DFT results

zinc-blende Si0.5Ge0.5 by LAK -> mean atomic volume 22 Å^3/atom
PtNiCu2 (No. 8) by EAM (force field) -> mean atomic volume 12 Å^3/atom
Pb3Ge2Te5 (No. 166), +2% isotropic strain within the (10-10) plane by GGA-PBEsol -> mean atomic volume 31 Å^3/atom
In6Ga6TeS2Se9 (No. 157), +2.4% isotropic strain within the (0001) plane by PBE+D3(BJ) -> mean atomic volume 28 Å^3/atom
Li2BiNbO6 (P4/m) by SevenNet-0 (machine-learned potential) -> mean atomic volume 13 Å^3/atom
RuCo3Si8 (No. 65), -0.75% isotropic strain within the (001) plane by MACE-MPA-0 (machine-learned potential) -> mean atomic volume 13 Å^3/atom
Fe4Co2PtNi (C2/m) by PET-OMat-S (machine-learned potential) -> mean atomic volume 12 Å^3/atom
HfWO5 (No. 31), pressurized to 16 GPa by PET-MAD-S 1.6 (machine-learned potential) -> mean atomic volume 13 Å^3/atom